DFT (PBE) predicts that K2Ni3Se4 (space group Fmmm, no. 69) (NSP calculation) has a theoretical direct band gap of 0.48 eV.
HSE06 hybrid DFT gives Sr3Be3W2O12 (space group Ia-3d, no. 230) a theoretical direct band gap of 4.57 eV.
HSE06 hybrid DFT predicts that BaCO3 (barium carbonate) (space group Fm-3m, no. 225) has a theoretical direct band gap of 5.88 eV, a volumetric mass density of 2.62 g/cm^3 and a decomposition energy (negative if stable) of 195 meV atom⁻¹. When BaCO3 (Pnma) is measured, the density is 4.3 g/cm³ (288 K).
HSE06 hybrid DFT predicts that NaScGe2O6 pyroxene has a theoretical direct band gap of 5.70 eV.
r²SCANh gives Ba2SnWO6 (space group R3, no. 146) a theoretical direct band gap of 2.94 eV, a volumetric mass density of 6.61 g/cm^3 and a decomposition energy (negative if stable) of 156 meV atom⁻¹.
HSE06 hybrid DFT predicts that defect chalcopyrite cadmium thiogallate has a theoretical direct band gap of 3.25 eV. Experiment gives CdGa2S4 (I-4) a smallest direct gap of 3.44 eV (direct, optical absorption).
HSE06 hybrid DFT predicts that BaBiO2Br (space group C2/m, no. 12) has a theoretical direct band gap of 4.53 eV.
r²SCAN+U gives Rb3NiF6 (space group I4/m, no. 87) a theoretical direct band gap of 1.36 eV.